DFT results

When rhombohedral In3SnO6 (space group R-3) is calculated with DFT (r2SCAN), the spin polarisation of the current, negative for the minority spin is 0.00 %, the lowest plasma frequency of any direction is 3.51 eV, the highest plasma frequency of any direction is 3.62 eV, the resistivity times mean free path is 34.8 10⁻¹⁶ Ω m², the resistivity times mean free path, along the best axis is 34.2 10⁻¹⁶ Ω m² and the resistivity times mean free path, along the worst axis is 36.1 10⁻¹⁶ Ω m².